Calculated properties

An In atom (bonded to 6 O; 3.94 Å from the defect) at interstitial H (charge -1; as H on metal; nearest metals Zn at 1.7 Å, In at 1.9 Å, Zn at 2.4 Å, In at 3.1 Å and Ga at 3.5 Å) in non-crystalline InGaZnO4 was studied in LAK on r2SCAN geometries (remark: such values missed their lab check, which had only other elements; a learned potential made the glass; usually not the lowest form at this charge), where its ¹¹⁵In quadrupolar coupling constant C_Q equals -151 MHz.